* Sr3Zn8Ga3 in P-1: r2SCAN+rVV10 density of states within about 0.4 eV of the Fermi energy 0.381 states/eV per atom